DFT results

MoI3_ads → MoI2_ads + I_ads on silicon-terminated Mo5Si3(110) | rev-vdW-DF2 (remark: close to its periodic image, so may depend on the cell's size; the barrier may be too low, as DFT didn't follow the whole path) | Mo-I distance in the transition state (breaking bond): 4.11 Å | magnitude of the transition state's imaginary frequency (rigid slab): 9 cm-1 | net Bader charge on the adsorbate in the transition state: -0.75 e | zero-point correction to the forward barrier: 0.00 eV